[r2SCAN+rVV10] Y-Nb co-doped m-Hf₀.₅Zr₀.₅O₂ (P21/c), 12.5 cat% Y and 12.5 cat% Nb, zero external stress, random alloy modelled by one Hf₁₂Zr₁₂Y₄Nb₄O₆₄ SQS: average Z*_Born(Y) = 3.95 e, average Z*_Born(Hf) = 5.24 e, average Z*_Born(Zr) = 5.29 e, average Z*_Born(Nb) = 6.23 e, average Z*_Born(O) = -2.61 e
[r2SCAN+rVV10] polar orthorhombic Hf₀.₅Zr₀.₅O₂ whose cation sites are 3.12% Y and 3.12% Ga, with 1.56% of the O sites vacant to compensate, zero external stress, random alloy modelled by one Hf₁₅Zr₁₅YGaO₆₃ SQS: average Z*_Born(Y) = 3.99 e, average Z*_Born(Hf) = 5.22 e, average Z*_Born(Zr) = 5.29 e, average Z*_Born(Ga) = 3.44 e, average Z*_Born(O) = -2.62 e